DFT results

PN2Cl5 (space group P1) | PET-MAD-S 1.6+D3(BJ) (machine-learned potential) (remark: without LO-TO splitting) | highest zone-center phonon frequency: 2441 cm-1
orthorhombic HfMoTa2Si4 (space group Pmmm, #47) | PBEsol (remark: without LO-TO splitting) | highest zone-center phonon frequency: 388 cm-1